Simulation summary

| crystal | space group | system | functional | remark | result |
|---|---|---|---|---|---|
| reaction Al(CH3)2Cl* → Al(CH3)Cl* + CH3* on the Al/Sc termination of Al3Sc(111) precovered by acac at 2.5 per nm² | - | 2.03 nm² cell, acac: acetylacetonate | optB88-vdW//rev-vdW-DF2 | the same calculation in rev-vdW-DF2 missed its lab check on clean surfaces' barriers; the barrier may be too high, as the path starts above the reactants' lowest state; it binds differently on the clean surface; the clean surface's cell may differ in width | energy of the transition state less that on the clean surface, both relative to the gas 0.70 eV |
| amorphous In-Zn mixed oxide with a molar In-to-Zn ratio of 2:1 | - | hydroxyl's O at interstitial H (charge +1) | r²SCAN with a full core hole | such values missed their lab check; a learned potential made the glass; some sites aren't minima in HSE06; some sites include a lasting rearrangement of the glass | shift of the onset of the O K-edge absorption (relative to the same atom without the defect, mean over 32 sites) 1.84 eV; shift of the onset of the O K-edge absorption (relative to the same atom without the defect, lowest of 32 sites) 1.01 eV; shift of the onset of the O K-edge absorption (relative to the same atom without the defect, highest of 32 sites) 2.33 eV; scatter (1σ) of the shift of the onset of the O K-edge absorption (over 32 sites) 0.32 eV; shift of the onset of the O K-edge absorption (relative to the same atom without the defect, mean over the 5 sites where it's bonded to 2 In) 1.69 eV; shift of the onset of the O K-edge absorption (relative to the same atom without the defect, mean over the 10 sites where it's bonded to 2 In and 1 Zn) 1.91 eV |
| CaF2(111) | - | reaction Ca(Me2amd)2* → Ca vacancy + Ca(Me2amd)2(g) (Me2amd = N,N'-dimethylacetamidinate) at a top Ca atom (originally bonded to 7 F), 1.52 nm² cell | RPBE//r²SCAN+rVV10 | not checked against measurements; a state may be metastable | desorption energy of the etch product 1.54 eV |
| zinc-blende GaP | F-43m | Mn on Ga's site, net spin 4 μB at charge 0 and 5 μB at charge -1 | DFT-HSE06 | such values missed their lab check | relaxation energy (charge 0, from the geometry of charge -1) 0.08 eV; Huang Rhys factor (charge 0, from the geometry of charge -1) 3.9; effective phonon energy (charge 0, along the 0/-1 configuration coordinate) 17 meV; relaxation energy (charge -1, from the geometry of charge 0) 0.10 eV; Huang Rhys factor (charge -1, from the geometry of charge 0) 4.4; effective phonon energy (charge -1, along the 0/-1 configuration coordinate) 20 meV |
| amorphous In-Zn oxide (In:Zn = 1:5) | - | O atom (bonded to 2 In and 2 Zn; 2.93 Å from the defect) at an O vacancy (charge 0; the missing O was bonded to 2 In and 2 Zn; nearest metals In at 1.7 Å, Zn at 1.9 Å, Zn at 2.1 Å, In at 2.9 Å and Zn at 3.2 Å) | DFT-r2SCAN | such values missed their lab check; a learned potential made the glass; it may ionize in a larger cell | quadrupole coupling C_Q of ¹⁷O -2.66 MHz; field-gradient asymmetry η 0.85 |
| Si (silicon) | No. 227 | perfect 60° dislocation with an interstitial W at its core,, Burgers vector 1/2⟨110⟩, line along ⟨110⟩, glide plane (111), core structure: glide set, with a 5/7 ring and its core atoms paired along the line, one defect per 15.4 Å of line | dielectric-dependent r²SCAN hybrid on r²SCAN geometries | the same calculation in r2SCAN missed its lab check | binding energy to the dislocation (positive if they attract, charge 0) 0.58 eV |
| hydroxylated (001) face of monoclinic-phase HfO2 bearing 7.6 bridging OH groups per square nanometer | - | Hf atom (in C3H8HfN; bonded to N, and to 4 O of the surface) of the adsorbed product of the step O-H* + (O)2Hf(NEtMe)2* → (O)3Hf(NEtMe)* + HNEtMe (earlier: Hf(NEtMe)4 binds at O-H and loses NEtMe as HNEtMe, then the grafted group loses NEtMe as HNEtMe to another O-H), at a coverage of 0.95/nm² | r²SCAN on r²SCAN+rVV10 geometries | the product may have lower forms | Bader charge of Hf (ground state) 2.51 e; Bader charge of Hf (with the core hole, counting its charge) 2.60 e; adsorbate's gain of Bader electrons with the core hole (which overstates the charge transfer) 0.56 |
| diffusion of the pair of substitutional Cl and a vacancy on Ru sites along the Σ7 (321)[-111] symmetric tilt grain boundary in CsCl-type RuAl | - | - | DFT-PBEsol | not checked against measurements | migration barrier (along [-111]) 2.66 eV; migration barrier (along [1-45]) 2.66 eV; migration barrier in the easiest direction minus the bulk's 0.30 eV; migration barrier in the easiest direction minus the bulk's, plus the segregation energy -1.88 eV |
| zinc-blende GaAs | F-43m | Bi on Ga's site, net spin 1 μB at charge +1 and 0 μB at charge 0 | DFT-HSE06 | such barriers missed their lab check, and real ones can be far lower | classical capture barrier from the configuration-coordinate curves (electron capture at charge +1) 0.50 eV; Marcus capture barrier (electron capture at charge +1) 0.52 eV; classical capture barrier from the configuration-coordinate curves (hole capture at charge 0) 1.30 eV; Marcus capture barrier (hole capture at charge 0) 1.06 eV |
| ZnO (zinc oxide) | - | technetium incorporated on the zinc sublattice, charge +3, spin 1, about C3v symmetry, nucleus: O with 1 Tc at 1.83 Å and 3 Zn at 2.13 to 2.24 Å, 1.83 Å from the atom with the most spin, mean of 3 alike | DFT-HSE06 | - | net p spin on the atom (in its PAW sphere) 0.048 electrons |
| O vacancy with added H near the interface of amorphous Al2O3 on SnO(001) | - | located in SnO, interface 1 at a distance of 2.7 Å | HSE06+D3(BJ) | one site in one model; the passivant doesn't stay bonded at the defect; this method missed its lab check | isotropic Sn-119 hyperfine coupling of the atom with the most spin (charge state +2) 182.5 MHz |
| bare (0001)-oriented ruthenium surface | - | C atom (bonded to 3 H and N; one of 6 alike) of intact adsorbed ZrCp(NMe2)3, at a coverage of 0.99/nm² | r²SCAN on r²SCAN+rVV10 geometries | partly dissociated, with a bond stretched by over 18% | range of the initial-state C 1s shifts over the like atoms (highest less lowest) 0.56 eV |
| the reaction MoH2Cp2* → MoH2(cyclo[CCHCHCHCH])(Cp)* + H* on Mo(321) precovered with 10.8 O per nm² | - | 1.67 nm² cell | rev-vdW-DF2 | this method missed its lab check on clean surfaces' barriers; the barrier may be too low, as DFT didn't follow the whole path; the path may rise further; only an estimate, as no saddle converged | energy of the transition state relative to the gas-phase reactant -1.11 eV |
| alpha-aluminum oxide | - | sodium incorporated on the aluminum sublattice, charge -2, C3 symmetry, atom: the defect's Na, with 6 O as neighbours | DFT-r2SCAN | - | single-atom (Einstein) wavenumber (stiffest axis, with all other atoms held) 427 cm-1; single-atom (Einstein) wavenumber (middle axis, with all other atoms held) 425 cm-1; single-atom (Einstein) wavenumber (softest axis, with all other atoms held) 345 cm-1 |
| alpha-cristobalite SiO2 (101) surface carrying 4.9 × 10¹⁴ single silanols/cm² | - | band of the O-H stretch of weakly hydrogen-bonded OH bonded to Si (the lower in wavenumber of 2 such; one mode per cell) at the reacting site before the step O-H* + GaMe3 → O-GaMe2* + CH4, lateral cell size 1.6 nm² | r²SCAN+rVV10 | not checked against measurements | infrared intensity (per cell, field normal to the surface) 18 km/mol |
| 4H-silicon carbide | - | complex formed by magnesium incorporated on the silicon sublattice and titanium incorporated on the silicon sublattice, 4H polytype, charge -1, spin 1/2, on the quasi-cubic site of Si and the quasi-cubic site of Si, about C1 symmetry, nucleus: Ti with 4 C at 1.92 to 2.03 Å, part of the defect, 4.97 Å from the atom with the most spin | DFT-HSE06 | transition-metal guests' couplings missed their lab check; much of the isotropic part may be the PAW potential's error; the orbital term is left out, and may be large | principal ⁴⁷Ti hyperfine value (smallest in size) 0.09 MHz; principal ⁴⁷Ti hyperfine value (middle in size) 1.08 MHz; principal ⁴⁷Ti hyperfine value (largest in size) 2.10 MHz; core-polarization part of the isotropic ⁴⁷Ti hyperfine coupling 1.98 MHz |
| a single W adatom on Cu(111) under 1.5% of biaxial tension | - | - | transition-state theory on RPBE with r²SCAN+rVV10's prefactor | not checked against measurements; only a scale, as the barrier is under 3 kT | rate per path of hopping in the easiest direction (25 °C) 7.8e+11 s⁻¹; rate per path of hopping in the easiest direction (100 °C) 8.7e+11 s⁻¹; rate per path of hopping in the easiest direction (250 °C) 1e+12 s⁻¹; rate per path of hopping in the easiest direction (400 °C) 1.1e+12 s⁻¹ |
| amorphous mixed oxide of indium, gallium and zinc in the atomic proportions 10:1:1 | - | O atom (bonded to 4 In; 2.81 Å from the defect) at an O vacancy (charge +2; the missing O was bonded to 2 In and 1 Ga; nearest metals Ga at 2.1 Å, In at 2.4 Å, In at 2.4 Å, Zn at 2.9 Å and In at 3.5 Å) | LAK on r²SCAN geometries | such values missed their lab check; a learned potential made the glass | quadrupole coupling C_Q of ¹⁷O -1.09 MHz |
| Rh (rhodium metal) | No. 225 | free-standing (111) slab, 3.08 nm thick,, 14 atomic layers thick, top surface covered by an ordered oxygen overlayer at 8 atoms nm⁻², T = 300 K, current ∥ [10-1] | RPBE on rescaled r²SCAN geometries | not checked against measurements; for the clean film: functionals differ widely on its moments | ratio to the clean film's ballistic conductance (along the same crystal direction) 0.840 |
| 2nd intermediate of H3O⁺-mediated acid hydrolysis of the Si–N bond of SiF3–NHSi(CH3)3 (cluster model, SiCN) in aqueous solution | - | 3 further explicit waters, etchant at 1 mol/L, associative path; at this point: adduct | B3LYP-D4/C-PCM | - | Si-N distance (bond to the leaving group) 1.821 Å; Si-O distance (new bond) 1.706 Å; angle between the new bond and the bond to the leaving group 121 degrees |
| anatase (titanium dioxide) | - | chromium incorporated on the titanium sublattice, charge -1, spin 3/2, about D2d symmetry, nucleus: Cr with 6 O at 1.97 to 1.98 Å, part of the defect and with the most spin | PBEsol on HSE06 geometries | not checked against measurements | quadrupole coupling eQVzz/h of ⁵³Cr 5.70 MHz |
| amorphous mixed oxide of indium, gallium and zinc in the atomic proportions 1:3:2 | - | O atom (neighbours Ga at 1.82 Å (which has 3 O), Ga at 1.89 Å (4 O), Zn at 2.00 Å (3 O); 2.74 Å from the defect) with the most spin in its sphere at an O vacancy with one H 4.2 Å away (charge 0; as H on metal; the missing O was bonded to 2 In and 1 Ga; the metals nearest to the vacant site are Ga at 1.9 Å, Zn at 1.9 Å, Zn at 2.3 Å, In at 3.1 Å and Ga at 3.8 Å) | HSE06 on r²SCAN geometries | a learned potential made the glass; this form is never the stable one in HSE06 | net s spin on the atom (in its PAW sphere) 0.008 electrons; net p spin on the atom (in its PAW sphere) 0.104 electrons |
| TiN (titanium nitride) | No. 225 | open-type step running in the [11-2] direction on the (111) facet with nitrogen termination, unreconstructed single-layer step, (7 11 9) vicinal, 13.4 Å terraces, second-lowest-energy PBEsol edge termination at midway chemical potentials, least-coordinated atom N with 2 neighbours, stoichiometric | DFT-PBEsol | - | number of missing neighbours per period (within 2.53 Å, beyond the terraces') 2; step period 5.16 Å; step height 2.43 Å |
| amorphous Ta2O5 with 4.7 OH per nm² | - | C atom (bonded to 3 H and C) of intact adsorbed acetic acid, coverage 0.79 per nm² | r²SCAN ΔSCF on r²SCAN+rVV10 geometries | its lab check passed, but had no case like this; one small patch, and a learned potential made the glass; the surface is metastable, as it has a lower form; at best metastable, as a reacted form is lower | core-level C 1s binding energy (from the vacuum level of the adsorbate-free surface, calibrated to one measured line) 290.49 eV |
| amorphous Ga-Zn mixed oxide with a molar Ga-to-Zn ratio of 1:2 | - | O atom (bonded to 2 Ga and 2 Zn; 3.12 Å from the defect) at an O vacancy with one H 2.6 Å away (charge -1; as H on metal; the missing O was bonded to 4 Zn; the metals nearest to the vacant site are Zn at 1.5 Å, Zn at 1.6 Å, Zn at 1.8 Å, Zn at 2.1 Å and Zn at 3.5 Å) | DFT-r2SCAN | such values missed their lab check; a learned potential made the glass; metals trap two of the electrons, and in HSE06 such forms are almost never as stable as charge +1 | quadrupole coupling C_Q of ¹⁷O 2.22 MHz; field-gradient asymmetry η 0.23 |
| the gas-phase reaction MoH2Cp2 + SiF(OSiH3)3 → MoH2CpF + Si(OSiH3)3(cyclo[CHCHCHCHCH]) | - | second reactant: a molecular model of a fluoride; surface modeled: silica | transition-state theory with Eckart tunneling on r²SCAN-D4//ωB97X-D3(BJ) | not checked against measurements | log10 of the rate constant in cm³ molecule⁻¹ s⁻¹ (100 °C, high-pressure limit) -43.6; log10 of the rate constant in cm³ molecule⁻¹ s⁻¹ (200 °C, high-pressure limit) -38.0; log10 of the rate constant in cm³ molecule⁻¹ s⁻¹ (300 °C, high-pressure limit) -34.3; log10 of the rate constant in cm³ molecule⁻¹ s⁻¹ (400 °C, high-pressure limit) -31.7 |
| the aqueous conversion of [In(C3H4N2)2(OH)(H2O)3]²⁺ (octahedral, singlet, ligand bound by 2 ring N, protonated at ring N ×2) to [In(C3H4N2)2(OH)(H2O)2]²⁺ (trigonal bipyramidal, singlet, ligand bound by 2 ring N, protonated at ring N ×2) | - | balanced by liquid water; ligand, in any protonation state: pyrazole | r²SCAN-D4/SMD//B3LYP-D4 with no outer waters | not checked against measurements | standard Gibbs energy change at 25 °C 26.4 kJ/mol |
| cubic scandia | No. 206 | migration of the indium interstitial, path: the lowest for long-range travel, charge +3 | DFT-PBEsol | not checked against measurements | migration barrier 1.31 eV |
| amorphous mixed oxide of indium, gallium and zinc in the atomic proportions 1:2:1 | - | 13 O atoms (those within 4 Å of the defect) at an O vacancy (charge 0; the missing O was bonded to 1 In and 2 Zn; nearest metals Zn at 1.6 Å, In at 1.6 Å, Zn at 1.9 Å, Ga at 3.4 Å and Ga at 3.6 Å) | DFT-r2SCAN | not checked against measurements; a learned potential made the glass | mean initial-state O 1s binding-energy shift (relative to the same atoms without the defect) -0.04 eV |
| SiO2 on Si(110) | - | Si dangling bond (backed by three Si, a centre of the Pb family) near the interface, 0.7 Å into the Si from interface 2, total charge 0, reaction: Si• + HF → Si-F + H | r²SCAN+rVV10 | one path at one site in one model; an end point may not be fully relaxed; not checked against measurements | reaction energy from separated reactants to separated products 0.40 eV |
| SnGeSeTe in SnS-type monolayer form, Ge and Te up, Sn and Se down | - | whole-cell coherent switching, frozen lattice | r²SCAN+rVV10 | not checked against measurements | switching barrier 85.46 meV per 4-atom cell |
| amorphous In-Ga-Zn oxide (In:Ga:Zn = 2:1:1) | - | O atom (bonded to 4 In; 2.73 Å from the defect) at an O vacancy holding two H (charge 0; as two H on metals; the missing O was bonded to 3 In; nearest metals In at 1.9 Å, In at 2.1 Å, In at 2.3 Å, In at 3.1 Å and Ga at 3.4 Å) | LAK on r²SCAN geometries | such values missed their lab check; a learned potential made the glass; the sign means little, as η is near 1 | quadrupole coupling C_Q of ¹⁷O 2.84 MHz |